| Compound | System | Theory | Remark | Nuclear quadrupole coupling constant C_Q of ⁶⁷Zn [MHz] | Asymmetry η$_Q$ of the quadrupole coupling tensor |
|---|---|---|---|---|---|
| amorphous InGaZnO$_4$ with a low mass density of 5.53 g cm⁻³ | Zn atom (bonded to 4 O at 1.91 to 2.12 Å), quenched structure 3, no defects | r²SCAN | such values missed their lab check; a learned potential made the glass | 22.8 | 0.45 |